Simulation summary

With AMSET without the carriers' screening of phonons (r²SCAN's bands fitted to HSE06's, with spin-orbit coupling), we obtain for LaOSe [I4_1/acd, #142] (temperature: 900, bands: hse06, carriers: electrons, doping: 19) a rate at which polar phonons scatter electrons in the pure crystal at 900 K of 452.7 per ps, a Seebeck coefficient with 10¹⁹ electrons per cm³ at 900 K by AMSET of -592 μV/K and a ratio of the best axis's peak power factor with electrons at 900 K by AMSET to the worst axis's at that doping of 1000. Calculations on CaSnTe2 [Pm, #6] with r²SCAN+rVV10 yield a density of 5.35 g/cm³, an energy above competing phases of 10 meV/atom and a cohesive energy of 3.77 eV/atom. With DFT (r2SCAN), we obtain for BLi3O [R-3m, #166] a density of 1.66 g/cm³, an energy above competing phases of 118 meV/atom, a cohesive energy of 3.92 eV/atom and a states at Fermi level of 0.10 per eV per atom. Calculations on Be2Nb5Si [I4/mcm, #140] with DFT (PBEsol) yield a net moment of 0.00 μB per atom.